DFT results

According to r2SCAN with HSE06 band edges, Ni_Ga in luzonite-type Ga0.75Al0.25As (atomically ordered alloy) (remark: less sure for a partly filled d or f shell; this method missed its lab check) has a (0/−) level relative to the valence band maximum of 0.56 eV and a (0/−) level's depth below the conduction band minimum of 1.11 eV. At the rev-vdW-DF2 level, the reaction 4 Al(CH3CH(CH2)CH3)3(g) + TiCpCl3(g) → TiAl(s) + 3 AlCl(g) + 12 CH3C(CH2)CH3(g) + 5/3 CH3CCH(g) + 31/6 H2(g) (remark: this method missed its lab check, putting depositions too far uphill) shows a ΔEel for the reaction of 15.56 eV, a ΔG_rxn (200 °C, each gas at 1 bar) of 1.47 eV, a ΔG_rxn (300 °C, each gas at 1 bar) of -1.07 eV and a ΔG_rxn (400 °C, each gas at 1 bar) of -3.62 eV. At the r2SCAN+rVV10//rev-vdW-DF2 level, MoO2I2(ads) on the mixed Mo–Si termination of tetragonal MoSi2(110) (remark: the same calculation in rev-vdW-DF2 missed its lab check) shows an E_ads (negative if bound) of -4.61 eV and a formation energy relative to Mo(s), HI(g), H2O(g) and H2(g) of -5.02 eV. According to transition-state theory on rev-vdW-DF2//r2SCAN+rVV10, the reaction PH3(g) → PH2* + H* (dissociative adsorption; PH2 goes to the Ga atom and H to the As atom) at two bonded surface atoms (bare Ga and bare As) on pristine GaAs(110) surface with −3.0% strain applied in the surface plane (surface cell area 1.27 nm²) (remark: r2SCAN+rVV10 missed its lab check on barriers) has a log10 r (r in s⁻¹ per free site), from the gas phase at 1 Torr and 400 °C of -3.6, a log10 r (r in s⁻¹ per free site), from the gas phase at 1 Torr and 550 °C of -2.4, a log10 r (r in s⁻¹ per free site), from the gas phase at 1 Torr and 700 °C of -1.6, a lg(k/s⁻¹), adsorbed state → TS, at 400 °C of 2.5, a lg(k/s⁻¹), adsorbed state → TS, at 550 °C of 4.4 and a lg(k/s⁻¹), adsorbed state → TS, at 700 °C of 5.6. At the PBE0-D3(BJ)/SMD//B3LYP-D4 level, OH⁻-mediated Si–Ge bond scission in the SiGe model cluster SiF3-Ge(SiH3)3 in water (associative pathway, 3 additional explicit waters, etchant concentration 1 mol/L) (remark: this method missed its lab check) shows a free energy of the product complex with respect to the isolated reactants at 25 °C of -131.3 kJ mol⁻¹. According to HSE06, the Al_Hf-H_i associate in ordered Hf0.5Zr0.5O2 (Pc, #7) (ferroelectric orthorhombic phase with alternating (001) planes of Hf and Zr, q = -1, S = 1/2, near-C1 symmetry) (remark: this charge is never the stable one) has a total spin population on the Al atoms of 0.00 electrons, a total spin population on the H atoms of 0.00 electrons, a total spin population on the Hf atoms of 0.10 electrons, a total spin population on the O atoms of 0.29 electrons and a total spin population on the Zr atoms of 0.60 electrons. At the harmonic transition-state theory on r2SCAN+rVV10//rev-vdW-DF2 level, the decomposition of surface-bound Si2H6 to surface-bound SiH3SiH2 and H on Ru(10-15) with 5.9 coadsorbed Si atoms per nm² (1.35 nm² surface supercell) (remark: the same calculation in rev-vdW-DF2 missed its lab check on clean surfaces' barriers; an adsorbate has partly split; an adsorbed state may be short-lived; it may split as it lands) shows a log10(kf/s⁻¹) at 200 °C of 13.0, a log10(kf/s⁻¹) at 300 °C of 13.1 and a log10(kf/s⁻¹) at 400 °C of 13.1. At the rev-vdW-DF2//r2SCAN+rVV10 level, the etch step *OH + *OH → *O + H2O(g) (H2O forming from OH and a neighbouring OH; once the site has reacted with 2 HF) on clean alpha-Al2O3 (1-102) (1.22 nm² supercell) (remark: not checked against measurements; the initial surface may have a lower form; the product is barely a minimum) shows a reverse activation energy relative to the adsorbed products of 0.01 eV.